DFT results

Within RPBE//rev-vdW-DF2, the reaction of adsorbed cyclo[C(CHCH₃)CCHCHCH] with adsorbed O to adsorbed cyclo[C(CHCH₂)CCHCHCH] and OH on Ru(101̄5) (remark: not checked against measurements) is found to have a ΔE_r (each adsorbed species calculated separately) of -0.19 eV.